Calculated properties

When O₂ on the (211) surface of iridium precovered with 9.1 oxygen atoms per nm² (1.09 nm² cell) is calculated with r2SCAN+rVV10//rev-vdW-DF2 (remark: the same calculation in rev-vdW-DF2 missed its lab check on clean surfaces; the layer rearranges into a higher form than its reference, and a lower one may exist; it may split as it lands; the layer has a lower arrangement that the search missed; the search may have missed a lower arrangement of the layer), the change in adsorbate binding energy from the clean surface (positive = weakened, negative = strengthened) is 1.32 eV.
We ran RPBE//rev-vdW-DF2 on cyclo[C(CHCH3)CHCHCHCH] adsorbed on Ru/Si-terminated CsCl-type RuSi(110) precovered with 12.3 Si per nm² (0.97 nm² cell) (remark: the same calculation in rev-vdW-DF2 missed its lab check on clean surfaces; the clean surface was searched harder than the layer) and found that its change in adsorbate binding energy from the clean surface (positive = weakened, negative = strengthened) is 0.00 eV.
When AlH(CH3) adsorbed on Al/Ni-terminated NiAl(110) precovered with 2.4 dmap per nm² (1.64 nm² cell, dmap: 1-dimethylamino-2-propoxide) is calculated with optB88-vdW//rev-vdW-DF2 (remark: the same calculation in rev-vdW-DF2 missed its lab check on clean surfaces; the layer has a lower arrangement that the search missed; the clean surface's cell may differ in width), the change in adsorbate binding energy from the clean surface (positive = weakened, negative = strengthened) is -0.69 eV.
We ran RPBE//rev-vdW-DF2 on CH₂* on Ru(0001) at an acac precoverage of 2.5 nm⁻² (1.59 nm² cell, acac: acetylacetonate) (remark: the same calculation in rev-vdW-DF2 missed its lab check on clean surfaces; the clean surface's cell may differ in width) and found that its change in adsorbate binding energy from the clean surface (positive = weakened, negative = strengthened) is 0.54 eV.
We ran optB88-vdW//rev-vdW-DF2 on Al(CH₃)₂Cl on θ-CuAl₂(001), Al-terminated, precovered with hfac at 2.2 nm⁻² (1.83 nm² cell, hfac: hexafluoroacetylacetonate) (remark: the same calculation in rev-vdW-DF2 missed its lab check on clean surfaces; the layer rearranges into a lower form than its reference; the layer has a lower arrangement that the search missed; the search may have missed a lower arrangement of the layer; the clean surface's cell may differ in width; it binds differently on the clean surface) and found that its change in adsorbate binding energy from the clean surface (positive = weakened, negative = strengthened) is 0.27 eV.
When Ti(CH3CH(CH3)O)4 adsorbed on Si-terminated C54-TiSi2(111) precovered with 3.3 N(CH3)2 per nm² (1.82 nm² cell) is calculated with optB88-vdW//rev-vdW-DF2 (remark: the same calculation in rev-vdW-DF2 missed its lab check on clean surfaces; it binds differently on the clean surface), the change in adsorbate binding energy from the clean surface (positive = weakened, negative = strengthened) is 0.97 eV.
We ran r2SCAN+rVV10//rev-vdW-DF2 on Ta(CH₃)₃Cl₂ on Si-terminated TaSi₂(101̄2) with 6.5 I atoms per nm² preadsorbed (1.53 nm² cell) (remark: the same calculation in rev-vdW-DF2 missed its lab check on clean surfaces; the surface itself rearranges; an adsorbed state may be short-lived; the search may have missed a lower arrangement of the layer; it binds differently on the clean surface) and found that its change in adsorbate binding energy from the clean surface (positive = weakened, negative = strengthened) is 0.74 eV.
When RhCp(CO)2 adsorbed on Rh(211) precovered with 1.7 (Cp) per nm² (1.78 nm² cell) is calculated with rev-vdW-DF2 (remark: this method missed its lab check on clean surfaces; the layer rearranges into a higher form than its reference, and a lower one may exist; an adsorbate's ring lies on the surface, and has nearly left its metal; a bond is so stretched that an adsorbate may be little more than its pieces; it may split as it lands; the search may have missed a lower arrangement of the layer), the change in adsorbate binding energy from the clean surface (positive = weakened, negative = strengthened) is 0.63 eV.